Computed values

nickeline (NiAs) [P63/mmc], (11-20) surface, 7.3 Å film by DFT-PBE => density of states within about 0.4 eV of the Fermi level 0.636 states/eV per atom
Cd2HgSeTe2 [P3m1] by DFT-PBEsol => lowest optical phonon at the zone centre (negative if imaginary) 21.97 cm⁻¹
Ru2PtAg [P3m1, #156] by MACE-MPA-0 (machine-learned potential) => bulk modulus 215 GPa
InGaSSe [P3m1, #156] by hybrid DFT (HSE06) => theoretical widest gap near the Fermi level 1.520 eV, theoretical gap between filled and empty levels 1.520 eV
ferroelectric orthorhombic hafnium dioxide, N_O (3-fold site), 12.5% N substitution by DFT-PBE => net spin moment of the cell 1 μB, largest spin moment on one atom 0.859 μB
magnesium germanium phosphide [Pna21, #33], (010) surface plane, 4.1 Å thick layer by DFT (r2SCAN) => mean distance to the nearest neighbour 2.279 Å, distance between the film's outermost nuclei 2.878 Å, shortest distance between two atoms 2.189 Å
BaSr3Sn4O12 [Pmm2, #25] by rigid-ion Morse (force field) => volume 14 Å³ per atom
In2GaSb3 [P3m1, #156], (11-20) surface plane, 9.0 Å thick layer by AM05 (remark: doubtful: it includes the strain energy of another functional's geometry) => surface energy 0.4 J/m²
ScGe2SbTe5 [P3m1, #156], Al_Ge (site 2 of 2), 1 of 8 replaced by rVV10 (remark: doubtful: the moment doesn't fit the electron count, so bands are partly filled on this k-mesh) => net spin moment of the cell 0.544 μB, largest spin moment on one atom 0.085 μB
Sc2TiSiO7 [Cm], (010) surface, 8.8 Å film by DFT-PBE => electron affinity 2.5 eV
ZnTe [F-43m], (110) surface, 8.7 Å film by MACE-MPA-0 (machine-learned potential) => surface energy 0.2 J/m²; vs measured: surface energy = 0.56 J/m² ((110) face, fracture energy, fracture experiments)
Bi2InSbS6 [Cm], sheet, 1 layer by HSE06@PBE (remark: doubtful) => ionization energy 6.8 eV
beta-molybdenum diboride, (11-20) surface plane, 4.5 Å thick layer by DFT (LDA) => density of states within about 0.2 eV of the Fermi level 0.338 states/eV per atom
HfTiS2Se2 [P3m1, #156] by rVV10 => lattice constant a 3.635 Å, lattice constant c 11.93 Å
Al3InN4 [P-43m, #215] by PBE+D2 => volume 12 Å³ per atom
silicon, (001) surface plane, H-terminated 4.1 Å slab by DFT (r2SCAN) => electron affinity 3.3 eV
BaCr2As2 [I4/mmm], (101) surface, 3.8 Å film by DFT-PBEsol (remark: not the ground state) => mean distance to the nearest neighbour 2.575 Å, distance between the film's outermost nuclei 2.516 Å, shortest distance between two atoms 2.415 Å
β-Si3N4 [P63/m], neutral Si vacancy, 28-atom cell, N-rich by DFT-PBEsol => formation energy 9.0 eV
Sc4Co7Ge6 [Im-3m, #229], Si_Ge, 8.33% Si substitution by DFT (r2SCAN) => density of states within about 0.4 eV of the Fermi level 0.545 states/eV per atom
Ca2CuGe [Amm2], Cd substituting for Cu, 25% Cd by DFT (r2SCAN) => density of states within about 0.4 eV of the Fermi level 0.582 states/eV per atom
Ti2GeSi3 [P2/c], (001) surface, 6.4 Å film by DFT (r2SCAN) => density of states within about 0.2 eV of the Fermi level 0.767 states/eV per atom
Pt3Au2Cu [C2/m] by PET-MAD-S 1.6 (machine-learned potential) => bulk modulus 188 GPa
Al2SeS [P3m1, #156], two-dimensional (2D) nanosheet, 4-layer by PBE+D3(BJ) (remark: doubtful) => electron affinity 4.1 eV
Sc4AlInN6 [Cmmm, #65], (010) surface plane, 20.2 Å thick layer by RPBE => ionization energy 3.6 eV